First-principles data

Compound	Space group	Functional	Remark	Magnetic moment per atom [Bohr magnetons per atom]
FeReW2B3	Cmcm, orthorhombic	r²SCAN	the magnetic order is undecided	0.18
Gd4Lu2Al9SiO23N	C2	r²SCAN	the magnetic order is undecided	0.00
Al7GdAg23KF48	P1, triclinic	r²SCAN	the magnetic order is undecided	0.09
Ti4AlGe2AsO16	Pmma, orthorhombic	r2SCAN+rVV10	-	0.00
La2Ca3Ge5	Cmcm, orthorhombic	r²SCAN	-	0.00
Mo3NbB5	Cmcm, orthorhombic	r²SCAN	-	0.00
Nb40Rb2Sb11Te4I2	Imm2, orthorhombic	PBEsol	-	0.00
GaCu6Ge	Pmm2, orthorhombic	r²SCAN	-	0.00